formula  case  theory  remark  isotropic ¹H hyperfine coupling [MHz]  principal ¹H hyperfine value (smallest in size) [MHz]  principal ¹H hyperfine value (middle in size) [MHz]  principal ¹H hyperfine value (largest in size) [MHz]
amorphous 4:1:1 indium-gallium-zinc oxide  H atom (neighbours Zn at 1.59 Å (which has 3 O), In at 1.86 Å (4 O); nearest O at 2.27 and 2.51 Å) at an O vacancy with one H 2.9 Å away (charge 0; as H on metal; the missing O was bonded to 3 In and 1 Zn; the metals nearest to the vacant site are In at 2.1 Å, In at 2.2 Å, Zn at 2.3 Å, In at 2.3 Å and In at 3.6 Å)  HSE06 on r2SCAN geometries  not checked against measurements; a learned potential made the glass; it may ionize in a larger cell; this form is never the stable one in HSE06  22.7  21.4  21.6  24.9
amorphous 3:1:2 indium-gallium-zinc oxide  H atom (neighbours In at 1.79 Å (which has 4 O), Zn at 2.12 Å (4 O); nearest O at 2.37 and 2.58 Å) at an O vacancy with one H 2.7 Å away (charge 0; as H on metal; the missing O was bonded to 1 In, 1 Ga and 2 Zn; the metals nearest to the vacant site are Ga at 1.7 Å, In at 2.0 Å, Zn at 2.8 Å, Zn at 3.0 Å and Zn at 3.0 Å)  HSE06 on r2SCAN geometries  not checked against measurements; a learned potential made the glass; it may ionize in a larger cell; this form is never the stable one in HSE06  96  95.0  95.0  98.0
amorphous 1:1:2 indium-gallium-zinc oxide  H atom (neighbours Zn at 1.64 Å (which has 3 O), Zn at 1.84 Å (4 O); nearest O at 2.31 and 2.56 Å) at an O vacancy with one H 3.6 Å away (charge 0; as H on metal; the missing O was bonded to 1 In, 1 Ga and 2 Zn; the metals nearest to the vacant site are In at 2.0 Å, In at 2.0 Å, Zn at 2.1 Å, Ga at 2.6 Å and Zn at 3.3 Å)  LAK on r2SCAN geometries  not checked against measurements; a learned potential made the glass; it may ionize in a larger cell; this form is never the stable one in HSE06  11.3  10.4  10.9  12.6
amorphous Ga-Zn mixed oxide with a molar Ga-to-Zn ratio of 1:1  H atom (neighbours Ga at 1.56 Å (which has 2 O), Ga at 1.96 Å (4 O); nearest O at 2.30 and 2.50 Å) at an O vacancy with one H 2.5 Å away (charge 0; as H on metal; the missing O was bonded to 1 Ga and 2 Zn; the metals nearest to the vacant site are Ga at 1.6 Å, Zn at 1.7 Å, Zn at 2.3 Å, Ga at 3.2 Å and Ga at 3.4 Å)  r2SCAN  not checked against measurements; a learned potential made the glass; this form is never the stable one in HSE06  160  158  160  163
amorphous In-Ga-Zn oxide (In:Ga:Zn = 4:2:3)  H atom (neighbours Zn at 1.68 Å (which has 3 O), Zn at 1.70 Å (3 O); nearest O at 2.69 and 2.73 Å) at an O vacancy holding one H (charge 0; as H on metal; the missing O was bonded to 1 In, 1 Ga and 2 Zn; nearest metals Zn at 1.8 Å, Ga at 1.9 Å, Zn at 2.1 Å, In at 2.6 Å and Zn at 3.3 Å)  HSE06 on r2SCAN geometries  not checked against measurements; a learned potential made the glass; it may ionize in a larger cell; this form is never the stable one in HSE06  91  88.0  89.0  96.0
amorphous 1:3:2 indium-gallium-zinc oxide  H atom (neighbours Ga at 1.58 Å (which has 4 O), Zn at 2.09 Å (4 O); nearest O at 2.66 and 2.70 Å) at an O vacancy with one H 3.6 Å away (charge 0; as H on metal; the missing O was bonded to 1 Ga and 3 Zn; the metals nearest to the vacant site are Zn at 1.4 Å, Ga at 1.8 Å, Ga at 3.2 Å, Zn at 3.4 Å and Ga at 3.6 Å)  LAK on r2SCAN geometries  not checked against measurements; a learned potential made the glass; this form is never the stable one in HSE06  1.2  0.3  0.4  2.8
amorphous In-Ga mixed oxide with a molar In-to-Ga ratio of 3:1  H atom (neighbours Ga at 1.54 Å (which has 3 O); nearest O at 2.26 and 2.53 Å) at an O vacancy with one H 3.9 Å away (charge 0; as H on metal; the missing O was bonded to 1 In and 2 Ga; the metals nearest to the vacant site are Ga at 1.4 Å, In at 2.2 Å, In at 2.5 Å, In at 2.6 Å and In at 3.6 Å)  r2SCAN  not checked against measurements; a learned potential made the glass; this form is never the stable one in HSE06  19.3  17.8  18.9  21.4
amorphous In-Ga-Zn oxide (In:Ga:Zn = 2:3:1)  H atom (neighbours Ga at 1.63 Å (which has 4 O), Ga at 2.00 Å (5 O); nearest O at 2.41 and 2.53 Å) at an O vacancy with one H 4.0 Å away (charge 0; as H on metal; the missing O was bonded to 2 In and 2 Ga; the metals nearest to the vacant site are In at 1.7 Å, Zn at 1.8 Å, Ga at 2.2 Å, Ga at 3.2 Å and Ga at 3.6 Å)  r2SCAN  not checked against measurements; a learned potential made the glass; it may ionize in a larger cell; this form is never the stable one in HSE06  31.4  30.4  30.8  33.1
amorphous 2:1:3 indium-gallium-zinc oxide  H atom (neighbours Zn at 1.65 Å (which has 3 O), Ga at 1.77 Å (4 O); nearest O at 2.52 and 2.54 Å) at an O vacancy with one H 3.5 Å away (charge 0; as H on metal; the missing O was bonded to 1 Ga and 3 Zn; the metals nearest to the vacant site are Zn at 1.6 Å, Zn at 2.0 Å, Zn at 2.0 Å, Zn at 2.2 Å and Zn at 3.2 Å)  LAK on r2SCAN geometries  not checked against measurements; a learned potential made the glass; this form is never the stable one in HSE06  1.1  0.2  0.3  2.8